Relaxed structures from a DFT study of Ag on Zr's site in ZrO2 (P21/c)

They can include metastable forms, forms that only their symmetry keeps from distorting, and reference structures, such as a clean host or a free molecule. Many lattices were held, and may come from another functional. Learned potentials proposed many of the starting structures, and made any amorphous part.

A supercell with the defect (1 Ag, 96 O and 47 Zr atoms, charge +1), relaxed in r2SCAN:
144
Lattice="-4.2917 -10.4497 -5.2508 4.2917 -10.4497 5.2508 -11.1685 5.2249 5.2802" pbc="T T T"
Zr -3.386 -10.299 -3.731
O -4.951 -9.107 -2.764
O -4.483 -6.558 -2.498
O -4.496 -11.772 -2.443
O -2.602 -4.303 -1.851
O -2.615 -14.796 -1.813
O -2.62 -9.571 -1.818
O -7.768 -9.538 -1.826
Zr -6.066 -10.663 -1.497
Zr -6.048 -5.437 -1.504
Zr -3.818 -13.288 -1.087
Zr -8.96 -8.052 -1.086
Zr -3.811 -8.066 -1.113
O -2.099 -17.421 -0.798
O -2.095 -12.188 -0.795
O -7.27 -12.147 -0.762
O -12.405 -6.942 -0.762
O -7.253 -6.927 -0.773
O -2.107 -6.93 -0.796
O -0.238 -19.787 -0.175
O -5.393 -14.409 -0.099
O -0.225 -14.428 -0.117
O -10.523 -9.176 -0.099
O -5.381 -9.169 -0.114
O -0.266 -9.177 -0.124
O -10.556 -3.958 -0.094
O -0.233 -3.986 -0.108
O -5.362 -3.925 -0.131
O -10.06 -6.496 0.138
O -4.913 -6.474 0.133
O -4.921 -11.724 0.153
O -3.012 -3.458 0.729
O -3.053 -13.963 0.815
O -8.185 -8.745 0.811
O -3.051 -8.721 0.807
O -13.406 -3.513 0.827
O -8.195 -3.521 0.806
Zr -1.354 -18.08 1.12
Zr -1.346 -12.852 1.107
Zr -6.486 -12.843 1.127
Zr -11.622 -7.638 1.127
Zr -6.477 -7.609 1.123
Zr -1.355 -7.591 1.104
Zr -11.659 -2.401 1.126
Zr -6.484 -2.39 1.109
Zr -1.28 -2.353 1.118
Zr -4.252 -15.455 1.548
Zr 0.901 -15.472 1.522
Zr -9.388 -10.237 1.537
Zr -4.247 -10.226 1.533
Zr 0.817 -10.211 1.468
Zr -9.4 -5.01 1.544
Zr -4.233 -4.962 1.504
Zr 0.902 -5.007 1.527
Zr -4.239 0.211 1.531
O -2.531 -16.582 1.842
O -2.523 -11.335 1.832
O -2.531 -6.084 1.82
O -7.686 -0.903 1.846
O -2.527 -0.892 1.847
O -7.692 -11.363 1.864
O -12.804 -6.128 1.864
O -7.693 -6.137 1.87
O -5.824 -14.337 2.529
O -0.656 -14.324 2.511
O -10.966 -9.139 2.535
O -5.816 -9.105 2.528
O -0.647 -9.092 2.518
O -10.979 -3.89 2.531
O -5.818 -3.879 2.51
O -0.651 -3.86 2.519
O -5.819 1.34 2.522
O -10.5 -11.841 2.75
O -0.195 -11.778 2.73
O -5.344 -1.337 2.749
O -5.361 -17.013 2.758
O -5.346 -11.79 2.77
O -10.482 -6.586 2.772
O -5.337 -6.548 2.767
O -0.213 -6.549 2.759
O -10.511 -1.342 2.768
O -8.642 -14.767 3.413
O -3.476 -14.775 3.433
O 1.568 -9.593 3.411
O -8.621 -9.547 3.445
O -3.469 -9.54 3.43
O -8.629 -4.318 3.436
O -3.463 -4.281 3.394
O -8.625 0.903 3.441
Zr -1.771 -10.669 3.747
Zr -12.079 -5.458 3.745
Zr -1.779 -5.421 3.735
Zr -6.918 -0.201 3.742
Zr -6.925 -15.901 3.756
Zr -12.068 -10.688 3.75
Zr -6.92 -10.684 3.756
Zr -6.921 -5.439 3.75
Zr -12.072 -0.217 3.761
Zr 0.498 -13.248 4.114
Zr -9.843 -13.314 4.184
Zr -4.685 -13.285 4.169
Zr -9.832 -8.07 4.173
Zr -4.673 -8.052 4.157
Zr 0.445 -8.001 4.193
Zr -9.848 -2.833 4.161
Zr -4.683 -2.817 4.158
Zr -9.848 2.406 4.225
O 2.288 -12.082 4.418
O -8.133 -12.178 4.482
O -2.971 -12.157 4.467
O -8.135 -6.912 4.528
O -2.968 -6.92 4.468
O -8.136 -1.707 4.472
O -1.113 -9.171 5.145
O -6.258 -9.179 5.162
O -6.248 -3.957 5.156
O -10.945 -11.769 5.398
O -5.79 -11.727 5.397
O -0.616 -11.714 5.363
O -10.933 -6.501 5.394
O -5.774 -6.516 5.418
O -0.622 -6.5 5.385
O -10.931 -1.287 5.405
O -5.79 -1.267 5.378
O -10.78 3.783 5.576
O -3.905 -3.526 6.049
O -9.058 -8.737 6.077
O -3.91 -8.741 6.054
O 1.224 -8.72 6.055
O -9.078 -3.536 6.06
O -9.011 1.652 6.069
Zr -7.387 -2.375 6.339
Zr -7.323 -7.675 6.376
Zr -2.203 -7.632 6.374
Zr -5.097 -10.237 6.806
Zr -5.094 -5.011 6.785
O -8.553 -11.347 7.104
O -8.582 -6.139 7.083
O -3.425 -6.147 7.108
O -8.566 -0.922 7.119
O -6.66 -9.091 7.796
O -6.766 -3.895 7.786
O -6.264 -6.508 8.074
Ag -7.873 -5.333 8.768
